Computed values

HSE predicts that Li2CrBr4 (C2/m) (+0.8% biaxial strain in the (010) plane) has a longest Li–neighbour distance in the first coordination sphere of 2.921 Å and an ε_zz (z normal to the (010) plane) of -0.513 %.
r²SCAN gives Ba4YBiO8 (Cmmm) a calculated E_g (direct) of 2.155 eV.
PET-OMat-S (machine-learned potential) predicts that MnFe3Co3Pt (P4mm) ((001) plane strained biaxially by -2%) (remark: not the ground state) has a strain energy of 4.165 meV/atom and an avg. in-plane stress (+ = tension) of -3.067 GPa.
HSE gives In3GaAs3P (P4/mmm) ((001) plane strained biaxially by -1.2%) a calculated band gap E_g of 0.00 eV.
v2-sregTM predicts that Ru4CoIr7 (C2) has a D(E) averaged from about 0.4 eV below to about 0.4 eV above E_F of 0.964 states/eV per atom.
SevenNet-0 (machine-learned potential) predicts that NbCoGa (P-62m) (remark: doubtful: it relaxed to a cell whose proportions differ from the given one's by over 8%) has a B_0 of 172 GPa.
r²SCAN predicts that Cd2SSe (Fddd) has a calculated band gap E_g of 0.25 eV.
GAM gives Ti4Mg3 (I4/mmm) a volume per atom of 19.0 Å³/atom.
r²SCAN gives MnCo4Te6 (R-3) ((0001) plane strained biaxially by -3%) (remark: not the ground state) a net magnetic moment μ of 0.65 Bohr magnetons per atom.
r²SCAN predicts that Rb4ZrTiBi4 (I222) has an E_form of -0.48 eV/atom.
r²SCAN+D3(BJ) gives SrAt2 (P-3m1) (lattice fixed to that of CaAt2) a calculated band gap E_g of 3.48 eV.
GGA-PBEsol predicts that PtAuSn6 (R-3) has a minimum optical phonon frequency ω_min at the Γ point (imaginary modes negative) of 34.02 1/cm.
r²SCAN predicts that LaMoN3 (P2_1/m) ((001) plane strained biaxially by +2%) has an electron effective mass of 1.33 mₑ.
PET-OMat-S (machine-learned potential) gives BaN6 (P2_1/m) an isotropic shear modulus μ (Hill approximation) of 11.92 GPa, a VRH Young's modulus of 31.95 GPa, a Poisson's ratio from the Hill-averaged bulk and shear moduli of 0.340, a longitudinal wave speed c_L in a polycrystal of 3.986 km/s, a v_t (polycrystal) of 1.962 km/s and an elastic-constant Debye temperature T_D of 255.3 K.
rVV10 gives C4H5N3Se5 (P-1) (remark: doubtful: the cell isn't fully relaxed) an electron effective mass of 1.38 mₑ.
TM gives MoSeTe (C2/m) (remark: doubtful: it includes the strain energy of another functional's geometry) an E_form of -0.51 eV/atom.
PET-OMat-S (machine-learned potential) predicts that Ca2IrZnC (P4/mmm) has an elastic constant C44 of 25.90 GPa, a Poisson's ratio from the Hill-averaged bulk and shear moduli of 0.264, a longitudinal wave speed c_L in a polycrystal of 4.701 km/s, a v_t (polycrystal) of 2.663 km/s and an elastic-constant Debye temperature T_D of 323.8 K.
LDA predicts that PbSnS2 (Amm2) has an electron effective mass of 0.20 mₑ.
vdW-DF3-opt1 gives ZnAl5 (Cmmm) a D(E) averaged from about 0.2 eV below to about 0.2 eV above E_F of 0.347 states/eV per atom.
SevenNet-0 (machine-learned potential) gives W4CuAgGa2 (Pm) ((001) plane strained biaxially by +3%) (remark: doubtful: it relaxed to a cell whose proportions differ from the given one's by over 8%) a volume per atom of 16.1 Å³/atom.
GGA-PBEsol predicts that CuAl3P2Se2 (P-4m2) has a minimum optical phonon frequency ω_min at the Γ point (imaginary modes negative) of 57.55 1/cm.
r²SCAN predicts that CoAg2Sn4 (C2/m) has a ρ of 8.386 g/cm^3, a mean nearest-neighbor separation of 2.634 Å, a cell parameter a of 12.82 Å, a lattice constant b of 4.145 Å, a c-axis lattice parameter of 5.691 Å and an interaxial angle β in the conventional cell of 100.9 °.
PET-OMAD-S (machine-learned potential) gives WHf2Si2C5 (R3m) a B_0 of 183 GPa.
SCAN0 predicts that InAsO4 (C222_1) has a calculated E_g (direct) of 5.754 eV.